Computed values

crystal & space group & case & theory & remark & result \\
\hline
monoclinic Sr3CaAu4P4 & No. 12 & - & PET-OMat-S (machine-learned potential) & - & formation energy from the elements -0.9 eV per atom \\
orthorhombic HfW2N2 & No. 71 & - & DFT-HSE06 & - & min. optical phonon freq. at Γ (imag. as negative) 68.15 cm-1 \\
tetragonal Mg2AuGaSe4 & No. 121 & - & PET-OMat-S+D3(BJ) (machine-learned potential) & - & formation energy from the elements -0.7 eV per atom \\
rhombohedral Ta4W & No. 166 & uniaxial strain ∥ [11-20]: -4.5% & DFT-HSE06 & - & average DOS within approximately ±0.2 eV of the Fermi level 0.835 states/eV per atom; energy relative to the unstrained structure 24.06 meV per atom; uniaxial stress (tension positive) -7.970 GPa \\
cubic Re3Ga & No. 225 & in the unit cell of Mn3Ga & HISS & doubtful & average electron speed at the Fermi level 2.962 10⁵ m/s \\
rhombohedral K2BaSnI6 & No. 146 & uniaxial strain ∥ [11-20]: -1.6% & MACE-MPA-0 (machine-learned potential) & - & energy relative to the unstrained structure 0.408 meV per atom; uniaxial stress (tension positive) -0.157 GPa \\
cubic B4AsP3 & No. 215 & - & DFT (LDA) & - & mh* (harmonic average over directions) 0.277 mₑ; shear modulus (VRH average) 158.9 GPa; E_VRH 363.4 GPa; maximum zone-centre phonon frequency ω_max of the modelled cell 796.8 cm-1; ΔE_mix vs. F-43m BP and F-43m BAs 10.70 meV per atom; νH 0.143 \\
cubic CaMgAgY & No. 216 & - & DFT-r2SCAN & - & mean atomic volume 26 Å³ per atom \\